Crystal	Space group	Case	Functional	Remark	Result
TaPt₂	Cmcm, No. 63	(001)-oriented surface, film thickness 9.5 Å	HSE	-	density of states within about 0.2 eV of the Fermi level 0.427 states/eV per atom
SrCa₂Nb₃O₉	P3̄m1, No. 164	-	r²SCAN	-	formation energy -3.06 eV per atom
Co6HfGe4	P-6m2	-	HSE	-	calculated band gap 0.00 eV
RbSrCl₂Br	P4/mbm, No. 127	(100)-oriented surface, film thickness 3.8 Å	r²SCAN	-	calculated band gap 4.68 eV
CsSrCO₃F	Amm2, No. 38	La replacing Sr (La_Sr), sublattice concentration 1/4	GGA-PBEsol	doubtful: it relaxed to a cell whose proportions differ from the given one's by over 8%	substitution energy 1.74 eV
Hg₂Zn₃Se₄Te	R3m, No. 160	(010)-oriented surface, film thickness 4.2 Å	rev-vdW-DF2	doubtful: it includes the strain energy of another functional's geometry	surface energy 0.28 J/m²
Ba₂MgBiO₆	Fm3̄m, No. 225	-	OFR2	-	density of states within about 0.4 eV of the Fermi level 0.735 states/eV per atom
HfCo₆Ge₄Si₂	P312, No. 149	Pb replacing Ge (Pb_Ge) (site 1 of 3), sublattice concentration 1/12	r²SCAN	doubtful: the cells may differ in a second way, such as a distortion that only some of them made, so their differences needn't come from the stated change	density of states within about 0.4 eV of the Fermi level 0.544 states/eV per atom